DFT results

ωB97X-D3(BJ) predicts that the gas-phase abstraction Ir(EtCp)(chd) + OH → Ir(cyclo[C(CH2CH2)CHCHCHCH])(chd) + H2O (chd: 1,3-cyclohexadiene) has a r(C–H) of the reacting bond in the first reactant of 1.10 Å, a Mayer bond order of the reacting C-H bond in the first reactant of 0.97, a q(Ir) (Hirshfeld, reactant 1) of 0.15 e and a q(C) at the reaction center of reactant 1 (Hirshfeld) of -0.12 e.
PBE0-D3(BJ) predicts that gaseous CHCF has a C-H interatomic distance of 1.06 Å, a C-C distance of 1.19 Å and a C-F interatomic distance of 1.27 Å.
ωB97X-D3(BJ) gives the reactant complex of the gas-phase abstraction Pt(MeCp)(CH3)3 + NH2 → Pt(cyclo[C(CH2)CHCHCHCH])(CH3)3 + NH3 (doublet) a C–H distance (bond broken in the reaction) of 1.10 Å, a C-H Mayer bond order (bond broken by the reaction) of 0.96, a N-H bond distance (bond that forms during the reaction) of 2.72 Å and a bond order (Mayer) of the N–H bond formed on going from reactants to products of 0.00.
ωB97X-D3(BJ) predicts that the pre-reactive complex of the abstraction Ga(CH$_3$)$_3$ + Cl → Ga(CH$_2$)(CH$_3$)$_2$ + HCl in the gas phase (multiplicity: doublet) has a C–H distance (bond broken in the reaction) of 1.09 Å, a C-H Mayer bond order (bond broken by the reaction) of 0.96, a Cl-H bond distance (bond that forms during the reaction) of 3.34 Å and a bond order (Mayer) of the Cl–H bond formed on going from reactants to products of 0.00.
ωB97X-D3(BJ) gives the gas-phase abstraction SiH3N(CH3)2 + CH3 → SiH2N(CH3)2 + CH4 a C-H distance (new bond, second product) of 1.10 Å, a Mayer's bond order for the new carbon-hydrogen bond in the second-listed product of 1.00 and a Hirshfeld charge of the carbon atom in the second product of -0.17 e.
ωB97X-D3(BJ) predicts that the reactant complex of the gas-phase abstraction Ru(acac)2(CO)2 + H → Ru(CH3C(O)CHC(CH2)O)(acac)(CO)2 + H2 (doublet; acac: acetylacetonate) has a C–H distance (bond broken in the reaction) of 1.10 Å, a C-H Mayer bond order (bond broken by the reaction) of 0.96, an internuclear distance R(H–H) of the bond created by the reaction of 3.52 Å and a Mayer bond index for the H-H bond formed by the reaction of 0.00.
ωB97X-D3(BJ) predicts that gaseous CHClBrI⁺ (doublet, rearranged, cation of: bromochloroiodomethane) has a carbon–hydrogen distance of 1.085 Å, a carbon–chlorine distance of 1.701 Å, a carbon–bromine distance of 1.932 Å and a carbon–iodine distance of 2.134 Å.
ωB97X-D3(BJ) predicts that the abstraction reaction SiH$_3$N(CH$_3$)$_2$ + Cl → SiH$_3$N(CH$_2$)(CH$_3$) + HCl in the gas phase has a r(C–H) of the reacting bond in the first reactant of 1.11 Å, a Mayer bond order of the reacting C-H bond in the first reactant of 0.96 and a q(C) at the reaction center of reactant 1 (Hirshfeld) of -0.06 e.